DFT results

LAK on r²SCAN geometries run on α-Ga2O3 (R-3c) with Ce/(Ce+Ga) = 3.12% (1.3×10²¹ cm⁻³), neutral dopants on a regular lattice, r2SCAN cell of the dopant-free crystal, SOC off (remark: not checked against measurements; dopant states pin the Fermi level, so the carrier count is an estimate; the valence band edge is ill-defined) finished: mean energy of the lowest majority-spin Ce f level in the conduction band (above the valence band edge) = 4.21 eV, bottom of the lowest majority-spin Ce f level in the conduction band (above the valence band edge) = 4.20 eV, top of the lowest majority-spin Ce f level in the conduction band (above the valence band edge) = 4.21 eV, filling of the lowest majority-spin Ce f level in the conduction band = 93 %, share on Ce of the lowest majority-spin Ce f level in the conduction band = 98 %